DFT results

- Al₂AsSb [No. 160]: PBE+D3(BJ) formation energy from the elements -0.21 eV/atom
- La₂RuAlO₆ [No. 123]: PBE (remark: doubtful: it includes the strain energy of another functional's geometry) formation energy from the elements -2.55 eV/atom
- ZrTiSiGe [No. 47]: PW91 (remark: doubtful: it includes the strain energy of another functional's geometry) formation energy from the elements -0.48 eV/atom
- SiGe [No. 164]: PBEsol formation energy from the elements 0.02 eV/atom
- TiSnTe4 [P2/m]: r2SCAN+D3(BJ)-ATM formation energy from the elements -0.46 eV/atom
- Sr₂HfRuO₆ [No. 12]: LAK (remark: doubtful: it includes the strain energy of another functional's geometry) formation energy from the elements -2.96 eV/atom
- GeSi₇ [No. 8], input geometry with Cm symmetry: SevenNet-0 (machine-learned potential) formation energy from the elements 0.00 eV/atom
- rhombohedral KO₃I: MACE-MPA-0 (machine-learned potential) formation energy from the elements -1.16 eV/atom [measured: KO3I (P1): formation enthalpy = -1.05 eV/atom (298 K)]
- TiTe₂, sheet: SevenNet-l3i5 (machine-learned potential) formation energy from the elements -0.73 eV/atom
- InLiO [No. 12]: PBE (remark: doubtful: it includes the strain energy of another functional's geometry) formation energy from the elements -1.05 eV/atom
- Rb2Ca2AsSb [P4mm]: PBEsol+D3(BJ) formation energy from the elements -0.84 eV/atom
- NaMoSO [No. 160]: r²SCAN formation energy from the elements -1.24 eV/atom
- TiVCu₃In₃ [No. 99]: PBEsol formation energy from the elements 0.05 eV/atom
- β-TaNO [P21/c]: WC (remark: doubtful: it includes the strain energy of another functional's geometry) formation energy from the elements -2.02 eV/atom
- VWSe2Te2 [P-6m2]: LDA (remark: doubtful: it includes the strain energy of another functional's geometry) formation energy from the elements -0.38 eV/atom
- RuPtMn2 [F-43m]: PBEsol (remark: not the ground state; doubtful) formation energy from the elements 0.29 eV/atom
- CaHfNi4Si4 [C2/m]: PW91 (remark: doubtful: it includes the strain energy of another functional's geometry) formation energy from the elements -0.66 eV/atom
- Ta₃BiN₄O₄ [No. 8]: r²SCAN formation energy from the elements -1.51 eV/atom
- Cs₂TiPCl [No. 187]: PBEsol formation energy from the elements -0.78 eV/atom
- Zr₅C₂N₃ [No. 12]: SevenNet-0 (machine-learned potential) formation energy from the elements -1.42 eV/atom
- Ba₂ZrTiO₆ [No. 123], P4/mmm starting geometry: PBE formation energy from the elements -3.16 eV/atom
- Al₄Sb₃P [No. 215]: PBE formation energy from the elements -0.23 eV/atom
- W₂Mo₂S₇Se [No. 156]: SevenNet-l3i5 (machine-learned potential) (remark: doubtful: it includes the strain energy of another functional's geometry) formation energy from the elements -0.81 eV/atom
- TaMoCo₄ [No. 216]: PET-OMat-S (machine-learned potential) formation energy from the elements -0.09 eV/atom